Computed values

[GLLB-SC] NaMgAs (space group P4/nmm): theoretical smallest direct gap = 2.610 eV
[PBE] Ta3NbCo8 (space group R3m), spins ferromagnetic: electronic density of states near the Fermi level (within about 0.4 eV) = 1.428 states/eV per atom, near-EF spin polarization = -4.93 %, largest single-site spin moment (m_max) = 0.170 μ_B
[PET-OMat-S (machine-learned potential)] Al₆WNb (space group P4/mmm, #123), pressure: 12 GPa: softest optical mode frequency at q = 0 (negative if unstable) = 129.8 cm⁻¹
[MACE-MPA-0 (machine-learned potential)] Zr6FeTe2 (space group P-62m): average volume per atom = 21.2 Å³/atom
[PBEsol] HfGeO₄ (space group Pc, #7): electron effective mass = 0.55 m0
[PBE] TaScCl₈ (space group P2, #3), shear strain of +4.5% between the [010] and [100] directions (remark: doubtful): harmonic mean of the directional hole effective masses = 2.171 m0
[optB88-vdW] Co2Cu2Al (space group Imm2), -1.5% uniaxial strain along [100], other dimensions held: magnetic moment = 0.47 μ_B/atom
[PET-OMAD-S (machine-learned potential)] In2Al5 (space group R-3m), +1.2% uniaxial strain along [11-20]: total energy per atom referenced to zero strain = 0.259 meV/atom, uniaxial tensile stress (negative in compression) = 0.347 GPa
[PBE] MoSiC₂ (space group P3m1, #156), +1.6% isotropic strain within the (0001) plane: average volume per atom = 12.0 Å³/atom
[PET-OMat-S (machine-learned potential)] zinc-blende CdSe (space group F-43m), +1.5% biaxial strain in the (111) plane: total energy per atom referenced to zero strain = 3.359 meV/atom, mean biaxial stress (tension positive) = 1.174 GPa
[PBEsol] Tc₂ThSi₂ (space group I4/mmm, #139), -1.6% isotropic strain within the (001) plane: average volume per atom = 17.2 Å³/atom
[PBEsol] HgMgSe₂ (space group P3m1, #156), -2.25% axial strain along [11̄00] at fixed cross-section: softest optical mode frequency at q = 0 (negative if unstable) = 28.16 cm⁻¹
[PBE] AlGaO₃ (space group R3, #146), ε_biax = +2.25% in the (0001) plane, all other strains zero (remark: doubtful): harmonic mean of the directional hole effective masses = 2.397 m0
[PBE] Ta₂LaKO₆ (space group P4/mmm, #123), with the lattice vectors of KLaV₂O₆: mean nearest-neighbor separation = 2.082 angstrom, average distance from the Ta site to its 6 nearest neighbors = 1.936 angstrom
[PBEsol] CoNiCu2 (space group Imm2), +1.5% uniaxial strain along [001]: average volume per atom = 11.0 Å³/atom
[PBEsol] TiO₂ (space group P6₂22, #180), shear strain of +4.5% between the [11̄00] and [112̄0] directions: orientationally averaged electronic relative permittivity εr,∞ = 3.669, long-wavelength refractive index n∞ averaged over polarisation directions = 1.915 [measured: unstrained TiO2 (phase not stated): refractive index 2.71 (polymorph); unstrained TiO2 (rutile, P42/mnm): electronic permittivity 7.37 (weighted mean over directions)]
[MACE-MPA-0 (machine-learned potential)] Au₈Ca₃ (space group Im3̄m, #229): bulk elastic modulus = 42 GPa
[SevenNet-l3i5 (machine-learned potential)] Pb₂SnSiGe₄ (space group Amm2, #38), +0.75% isotropic strain within the (010) plane: total energy per atom referenced to zero strain = 0.721 meV/atom, mean biaxial stress (tension positive) = 0.529 GPa
[r2SCAN] wurtzite AlP: vt (polycrystal) = 4.642 km/s, elastic-constant Debye temperature TD = 561.8 K [measured: AlP (F-43m): Debye temperature 687 K (300 K)]
[LDA] anhydrite (CaSO4) (space group Cmcm), -4.5% biaxial strain in the (010) plane, other dimensions held: total energy per atom referenced to zero strain = 33.54 meV/atom, mean biaxial stress (tension positive) = -11.12 GPa
[PBE+D3(BJ)] InS (space group P6₃/mmc, #194): density ρ = 4.621 g/cc, mean nearest-neighbor separation = 2.533 angstrom, unit-cell parameter a = 3.881 angstrom, c-axis length = 16.18 angstrom, average distance from the S site to its 3 nearest neighbors = 2.533 angstrom [measured: InS (Pnnm): density 5.18 g/cm³]
[PBEsol] ScLaSi₂O₇ (space group C2, #5), +2.4% isotropic strain within the (010) plane: harmonic mean of the directional hole effective masses = 2.277 m0
[PBE] In₂IrLi (space group Fm3̄m, #225): E_form = -0.31 eV per atom
[LDA] NiPtFe₂ (space group Pmm2, #25): electronic density of states near the Fermi level (within about 0.4 eV) = 0.916 states/eV per atom, near-EF spin polarization = -31.54 %, largest single-site spin moment (m_max) = 2.761 μ_B